Computed values

We ran DFT-PBEsol on neutral Cu_S in Cu3TeS3F (R3m) (periodic cell with 32 atoms) and found that its mean outward shift of the defect site's first shell of neighbours is -0.017 Å and its largest shift of a host atom is 1.108 Å. When the (11-20) surface plane of ordered Ga0.75Al0.25P0.5Sb0.5 (R3m) (8.2 Å thick film) is calculated with DFT-PBEsol, the surface energy is 0.55 J/m2. We ran DFT-PBEsol on P_N (next to 2 Ga and 2 In) in ordered In0.2Ga0.8N (Imm2) (1-in-15 replacement) and found that its substitution energy is 1.80 eV. When the (110) surface plane of Ta8Ru (I4/mmm) (13.8 Å thick film) is calculated with HISS (remark: doubtful: it includes the strain energy of another functional's geometry), the surface energy is 2.98 J/m2. We ran N12-SX on a two-dimensional structure of Ta2Cr2O11 (R-3m) (2 monolayers) and found that its calculated band gap is 3.25 eV. We ran DFT-r2SCAN on neutral H_i in Nb5Mo4Al (P4/mmm) (40-atom supercell, referenced to the pure elements) and found that its defect formation energy is -0.12 eV. We ran HISS on the (11-20) surface plane of ordered Cd0.4Zn0.6S0.4Te0.6 (R3m) (8.4 Å thick film) and found that its calculated band gap is 2.73 eV. When Sn2Se3 (P-3m1) is calculated with optB88-vdW, the density of states within about 0.2 eV of the Fermi level is 0.483 states/eV per atom, the shear modulus (Hill average) is 13.10 GPa, the Young's modulus (Hill average) is 35.15 GPa, the elastic constant C11 is 68.28 GPa, the elastic constant C12 is 26.60 GPa and the elastic constant C13 is 24.18 GPa. We ran DFT-PBEsol on Ga_Sn in Ca2SnO4 (Pbam) (1-in-8 replacement) and found that its substitution energy is 2.19 eV. When the (10-10) surface plane of Ti2Co3Ga (P-3m1) (10.6 Å thick film) is calculated with MS-PBEl, the density of states within about 0.2 eV of the Fermi level is 0.464 states/eV per atom, the spin polarisation near the Fermi level is 42.80 % and the largest spin moment on one atom is 1.487 μB. When MgLa2SnO6 (R-3) is calculated with HSE12, the calculated band gap is 6.55 eV. We ran r²SCAN+D3(BJ)-ATM on Sc2Ru3In (Cmmm) and found that its volume is 16.2 Å³/atom. We ran DFT-HSE06 on CaLa2Si2 (P4/mbm) and found that its density of states within about 0.4 eV of the Fermi level is 0.333 states/eV per atom. We ran optB88-vdW on SrRuO3 (Imma) and found that its net moment is 0.32 μB/atom. In experiments on SrRuO3 (perovskite), the saturation moment per atom is 0.32 μB (approximate, ground state). When the (10-10) surface plane of Y3PdIn2Al3 (P-62m) (6.2 Å thick film) is calculated with r²SCAN+SOC (remark: doubtful: it includes the strain energy of another functional's geometry), the surface energy is 1.27 J/m2. We ran DFT (LDA) on Ti substituting for Mn in MoMnFeAl (P4mm) (1 in 8) (remark: doubtful: it includes the strain energy of another functional's geometry) and found that its substitution energy is 0.84 eV. We ran DFT-HSE06 on ordered SrAuP0.5As0.5 (P-6m2) (remark: doubtful: it includes the strain energy of another functional's geometry) and found that its energy of formation is -0.98 eV/atom. When the (100) surface plane of PtSbAs (P21/c) (12.5 Å thick film) is calculated with DFT-HSE06 (remark: doubtful: it includes the strain energy of another functional's geometry), the surface energy is 0.90 J/m2. When Al2NP (R3m) is calculated with DFT-PBEsol, the lowest optical phonon at the zone centre (negative if imaginary) is 148.0 cm⁻¹. We ran HISS on the (110) surface of Ti13Ni2 (P-1) (8.3 Å film) and found that its calculated band gap is 0.00 eV. When Cu2Ni5 (C2/m) is calculated with EAM (force field), the bulk modulus is 166 GPa. When the (11-20) surface plane of SrMgIrO6 (P312) (5.2 Å thick film) is calculated with DFT-PBEsol, the work function is 5.83 eV. We ran rVV10 on Sb_Se (site 8 of 9) in Nb4MoSSe9 (R3m) (11.1% Sb doping) and found that its density of states within about 0.4 eV of the Fermi level is 0.599 states/eV per atom, its spin polarisation near the Fermi level is -0.76 % and its largest spin moment on one atom is 0.176 μB. We ran r²SCAN+rVV10 on Ca5MnSe6 (C2/m) and found that its largest spin moment on one atom is 4.635 μB. We ran DFT-HSE06 on a thin film exposing the (110) face of Nb2RuTe4 (thickness ≈ 11 Å, indices referred to the ordered cell) and found that its density of states within about 0.2 eV of the Fermi level is 0.272 states/eV per atom. When Y5Nb2O12 (C2/m) is calculated with PBEsol+DMFT, the largest lasting moment of a d shell in the paramagnet is 0.123 μB, the largest instantaneous moment of a d shell is 1.412 μB and the mass enhancement of the quasiparticles is 1.182. When Y3Sc2In2N7 (R3m) is calculated with DFT-r2SCAN, the lattice constant a is 3.356 Å and the lattice constant c is 56.45 Å. We ran r²SCAN+D4 on LaInOSe2 (P4/nmm) and found that its calculated band gap is 1.30 eV. We ran DFT-HSE06 on Sb_S in RbEuS2 (R-3m) (1-in-14 replacement) and found that its density of states within about 0.4 eV of the Fermi level is 0.346 states/eV per atom, its spin polarisation near the Fermi level is 100 %, its net spin moment of the cell is 47 μB and its largest spin moment on one atom is 6.859 μB. When the (10-10) surface plane of alpha-UO3 (P-3m1) (16.3 Å thick film) is calculated with DFT-PBEsol, the surface energy is 0.68 J/m2. When a sheet of V2Pt3Se5Te5 (Cm) (1 layer) is calculated with r²SCAN+D3(BJ), the density of states within about 0.2 eV of the Fermi level is 0.238 states/eV per atom, the spin polarisation near the Fermi level is 20.97 % and the largest spin moment on one atom is 1.393 μB. We ran DFT-PBEsol on Cl substituting for O (next to 1 Hf and 1 Zr) in Ba3Hf2ZrO9 (P-3m1) (1 in 18) and found that its substitution energy is 4.12 eV.